Calculated properties

Formula	Space group	Case	Functional	non-dissociative CH$_4$ adsorption energy with the r2SCAN functional [eV]
Zn$_2$Ca(011) slab	#74	-	DFT (r2SCAN)	-0.16
Ni$_3$Dy$_2$Si$_5$(101) slab	#72	-	DFT (r2SCAN)	-0.24
AlInCu$_2$S$_4$(100) slab	#82	-	DFT (r2SCAN)	-0.14
InNaTe$_2$(100) slab	#140	-	DFT (r2SCAN)	-0.09
CoK$_2$O$_2$(10$\bar{1}$) slab	#14	-	DFT (r2SCAN)	-0.13
FeB-type CuY(102) slab	#62	-	DFT (r2SCAN)	-0.20
FeNbO4	C2/m	(001) surface	DFT (r2SCAN)	-0.08
SrTa2Ir2	I4/mmm	(001) surface	DFT (r2SCAN)	-0.12
TaLaSi(001) slab	#129	-	DFT (r2SCAN)	-0.12
Ta2MoIr	P42/mmc	(100) surface	DFT (r2SCAN)	-0.16
PtMo$_5$Ta$_6$(001) slab	#71	-	DFT (r2SCAN)	-0.05
orthorhombic InS(101) slab	-	-	DFT (r2SCAN)	-0.07
Ba5Ga5Sn	P-6m2	(0001) surface	DFT (r2SCAN)	-0.12
Dy₂AuZn₁₆	R3m, no. 160	(0001)-oriented surface	DFT (r2SCAN)	-0.22
Sc5Ni4Si6	Immm	(011) surface	DFT (r2SCAN)	-0.20
GdNbO4	C2/c	(010) surface	DFT (r2SCAN)	-0.12
NbTi$_2$O$_6$(110) slab	#136	-	DFT (r2SCAN)	-0.20
Er2GaS	Cmcm	(101) surface	DFT (r2SCAN)	-0.19
Ag$_2$BaSiTe$_4$(010) slab	#23	-	DFT (r2SCAN)	-0.15
AlSr$_2$O$_4$(001) slab	#139	-	DFT (r2SCAN)	-0.13
PdY$_3$(010) slab	#62	-	DFT (r2SCAN)	-0.16
Ga$_4$Pd$_7$Sm$_3$(112) slab	#71	-	DFT (r2SCAN)	-0.28
LiGeTe$_2$(001) slab	#2	-	DFT (r2SCAN)	-0.15
Au$_3$Nd$_3$Sb$_4$(100) slab	#220	-	DFT (r2SCAN)	-0.32